the gas-phase dissociative ionization e⁻ + AlHEt2 → AlEt2 + H⁺ + 2 e⁻ by ωB97M-V//ωB97X-D3(BJ) (remark: not checked against measurements) → thermochemical threshold at 0 K 17.12 eV
the gas-phase dissociative electron attachment e⁻ + Ta(NtBu)(NH2) → Ta(NH2) + NtBu⁻ by r2SCAN-D4//ωB97X-D3(BJ) (remark: not checked against measurements) → thermochemical threshold at 0 K 5.47 eV
MoBr⁺ formation from gas-phase MoBr2 (e⁻ + MoBr2 → MoBr⁺ + Br + 2e⁻) by r2SCAN-D4//ωB97X-D3(BJ) (remark: not checked against measurements) → thermochemical threshold at 0 K 11.60 eV
gas-phase dissociative ionization e⁻ + nBu → 1-C4H8⁺ + H + 2 e⁻, parent molecule: butyl radical by r2SCAN-D4//ωB97X-D3(BJ) (remark: not checked against measurements) → thermochemical threshold at 0 K 10.73 eV
gas-phase dissociative ionization e⁻ + SiMe3F → SiMe2F⁺ + CH3 + 2 e⁻ by r2SCAN-D4//ωB97X-D3(BJ) (remark: not checked against measurements) → thermochemical threshold at 0 K 10.58 eV
gas-phase ion-pair dissociation e⁻ + BH2(NCO) → BH(NCO)⁺ + H⁻ + e⁻ by B2GP-PLYP-D3(BJ)//ωB97X-D3(BJ) (remark: not checked against measurements) → thermochemical threshold at 0 K 10.71 eV
TeF⁺ formation from gas-phase TeHF (e⁻ + TeHF → TeF⁺ + H + 2e⁻) by ωB97M-V//ωB97X-D3(BJ) (remark: not checked against measurements) → thermochemical threshold at 0 K 11.78 eV
gas-phase dissociative electron attachment e⁻ + Ru(CO)3(tBu-dad) → Ru(CO)3⁻ + tBu-dad, tBu-dad: 1,4-di-tert-butyl-1,4-diazabutadiene by B2GP-PLYP-D3(BJ)//ωB97X-D3(BJ) (remark: not checked against measurements; spin-contaminated) → thermochemical threshold at 0 K 0.59 eV